| crystal | space group | system | theory | remark | result |
|---|---|---|---|---|---|
| near-interface hydrogen interstitial in a-Al$_2$O$_3$/bixbyite-In$_2$O$_3$(001) | - | host a-Al$_2$O$_3$, depth from interface 1: 2.1 Å, bonded neighbors: 1 O at q = +1, 1 Al at q = -1 | HISS | one site in one model; shallow levels aren't counted | charge state stable throughout the bixbyite In$_2$O$_3$ bandgap 1 e |
| the reaction Ir(MeCp)(chd)* → Ir(MeCp)* + chd* on Ir(111) precovered with 1.2 (MeCp) per nm² | - | 1.61 nm² cell, chd: 1,3-cyclohexadiene | harmonic transition-state theory on r2SCAN+rVV10//rev-vdW-DF2 | the same calculation in rev-vdW-DF2 missed its lab check on clean surfaces' barriers; the path may rise further; any barrier to entering the layer is left out; only an estimate, as no saddle converged; may be too fast, as any rise to the separated fragments isn't counted | log10 γ (reaction probability per gas-phase collision with the surface, no blocking by the layer, 300 °C) -3.0 |
| O at an interstitial site in amorphous Ga-Zn oxide (Ga:Zn = 1:1 at. ratio) | - | at a site where it rests at charge 0 as a peroxide ion, with O bonded to Zn at 1.96 Å, Zn at 2.07 Å, and O bonded to Zn at 2.03 Å, Zn at 2.16 Å, Zn at 2.19 Å, Zn at 2.42 Å, Fermi level at the conduction band minimum, against ½O2 | HSE06 | a learned potential made the glass; not checked against measurements, and a related check on crystals missed; a single hole may be bound too weakly; one site in one model; may include the glass's own relaxation; a lower form of another sort isn't counted | charged-state formation energy (q = -1) -0.18 eV |
| rock salt GaN with Mg on 16.7% of the cation sites and Ge on 16.7% of the cation sites | - | stress-free, one quasi-random Ga32Mg8Ge8N48 cell | r2SCAN+rVV10 | - | mean net Bader charge of Ga 1.75 e; mean net Bader charge of Ge 2.12 e; mean net Bader charge of Mg 1.72 e; mean net Bader charge of N -1.80 e |
| zinc-blende GeSi | F$\bar{4}$3m, no. 216 | magnesium replacing silicon, ordered host lattice, charge-neutral defect, N↑ − N↓ = 2 | r2SCAN + T-matrix and Boltzmann transport | this method missed its lab check; leaves out scattering by the defect's spin or reorientation; the change in the bonds probably reaches beyond the atoms calculated; rough, as its electronic state depends on the k-points; the real, disordered material conducts heat much less well; sensitive to a small gap between the defect's levels | k$_L$ (300 K, defect conc. 1e17 cm⁻³) 127 W/(m K); κ$_{ph}$ (T = 300 K, n$_{def}$ = 1 × 10¹⁸ cm⁻³) 120 W/(m K); lattice thermal conductivity at 300 K for a defect concentration of 1 × 10¹⁹ cm⁻³ 90.7 W/(m K); lattice heat conductivity for 1 × 10²⁰ defects per cubic centimetre at 300 K 41.6 W/(m K); κ$_{ph}$ (T = 300 K, n$_{def}$ = 1 × 10²¹ cm⁻³) 14.0 W/(m K) |
| clean hexagonal La$_2$O$_3$(0001) | - | C atom (bonded to 3 H and N; one of 2 alike) of intact adsorbed SiMe3(NMe2), adsorbed at an areal density of 0.83/nm² | HSE06 ΔSCF on r2SCAN+rVV10 geometries | not checked against measurements; a little less sure, as it converged slowly | binding-energy offset of the C 1s XPS peak from that of C bonded to 3 H and one N in gas-phase N-(trimethylsilyl)dimethylamine -0.66 eV |
| a shorted capacitor of polar (Pca21) HfO2 (001) between LaO-ended LaNiO3(001) electrodes | - | 8 cation planes thick, cubic perovskite LaNiO3 strained to fit the film, abrupt single-domain model, polarization counted from cubic fluorite | HSE06 band edges on the r2SCAN+rVV10 line-up | this method missed its lab check; the electrode is strained by up to 6.6%; an electrode reconstructed | electron barrier Φ$_e$ at the interface with negative bound polarization charge 3.71 eV; electron barrier height for polarization directed toward the interface 3.37 eV; Φ$_p$ (P pointing away from the interface) 2.38 eV; Φ$_p$ (P pointing toward the interface) 2.72 eV |
| c-Si | - | ruthenium interstitial, charge state 0, 2 unpaired spins | HSE06 (partly with r2SCAN force constants) + T-matrix | not checked against measurements; leaves out scattering by the defect's spin or reorientation; from a small supercell, whose images affect the defect strongly | minimum resonant phonon-scattering frequency, sharp or broad, from the phase shifts δ(ω) 3.2 THz |
| Cl-covered Ge(001)-2×1 | - | reaction GeCl2(g) + Cl* → GeCl3* (insertion in a surface bond) at a surface Ge atom, 2.56 nm² cell | transition-state theory on ωB97M-V//r2SCAN+rVV10 with a CCSD(T) cluster correction | not checked against measurements | log10(rate/s⁻¹) per free site from the gas at 1 Torr, 300 °C -3.0; log10(rate/s⁻¹) per free site from the gas at 1 Torr, 400 °C -2.4; log10(rate/s⁻¹) per free site from the gas at 1 Torr, 500 °C -1.9; log10 of the surface reaction rate constant in s⁻¹, starting from the adsorbed state, at 300 °C 5.7; log10 of the surface reaction rate constant in s⁻¹, starting from the adsorbed state, at 400 °C 6.6; log10 of the surface reaction rate constant in s⁻¹, starting from the adsorbed state, at 500 °C 7.3 |
| the reaction HCHO* → HCO* + H* on Ru(0001) precovered with 1.3 PhEt per nm² | - | 1.59 nm² cell, PhEt: ethylbenzene | r2SCAN+rVV10//rev-vdW-DF2 | not checked against measurements; an adsorbed state may be short-lived | ΔE$_r$ (each adsorbed species calculated separately) -0.44 eV |
| clean Mo(110) surface | - | band of the symmetric C-H stretch of CH3 bonded to Al (one mode per cell) at the reacting site after the step AlMe2(OiPr) → AlMe(OiPr)* + Me*, computational cell 1.1 nm² in area | rev-vdW-DF2 | such values missed their lab check in r2SCAN+rVV10; the product may have lower forms | ω$_{harm}$ 2920 cm⁻¹ |
| RuTi intermetallic | Pm$\bar{3}$m, no. 221 | (110) cleavage, ruthenium and titanium in the top layer of each fracture surface, split between planes spaced 2.17 Å apart | r2SCAN | - | tensile stress across the cleavage plane when rigidly opened by 1.4 Å 22.7 GPa; tensile stress across the cleavage plane when rigidly opened by 1.9 Å 13.3 GPa; tensile stress across the cleavage plane when rigidly opened by 2.6 Å 5.53 GPa; tensile stress across the cleavage plane when rigidly opened by 3.6 Å 1.40 GPa |
| SiH$_3$CH$_3$* → CH$_3$* + SiH$_3$* on tetragonal MoSi$_2$(112) (Si-terminated) with 9.7 CO/nm² preadsorbed | - | slab area 1.24 × 10⁻¹⁴ cm² per cell | rev-vdW-DF2 | this method missed its lab check on clean surfaces' barriers; the surface itself rearranges; the layer rearranges into a lower form than its reference; an adsorbed state may be short-lived; the layer has a lower arrangement that the search missed; the barrier may be too high, as the path starts above the reactants' lowest state; counts from the reactant's rearranged layer; the top may be too high, as its layer is in a higher form than the reactant's; may include a further rebuilding of the surface; only an estimate, as no saddle converged | forward barrier E$_a$,fwd, referenced to the adsorbed reactant 2.66 eV |
| third intermediate in the aqueous cleavage of the Ge-O bond of Ge(OH)3-OSiH3 (a cluster model of SiGe's oxide) by acid hydrolysis with H3O⁺ | - | 4 further explicit waters, etchant at 1 mol/L, associative path; at this point: adduct | B3LYP-D4/C-PCM | - | internuclear distance of the scissile Ge–O bond to the leaving group 2.161 angstrom |
| monoclinic HfO$_2$ | - | defect pair of a lithium interstitial and lanthanum replacing hafnium, charge +1, spin 1/2, about C1 symmetry, nucleus: O with 3 Hf at 2.03 to 2.13 Å, 2.74 Å from the atom with the most spin | HSE06 | the sign means little, as η is near 1 | C$_Q$(¹⁷O) 0.74 MHz; η$_{EFG}$ 0.94 |
| amorphous In-Ga oxide (In:Ga = 1:2) | - | Ga atom (bonded to 5 O; 3.31 Å from the defect) at an O vacancy (charge +2; the missing O was bonded to 3 Ga; nearest metals Ga at 2.2 Å, Ga at 2.6 Å, Ga at 2.6 Å, Ga at 3.1 Å and Ga at 3.2 Å) | HSE06 on r2SCAN geometries | such values missed their lab check; a learned potential made the glass; includes a lasting rearrangement of the glass | ⁷¹Ga QCC (C_Q) 14.1 MHz |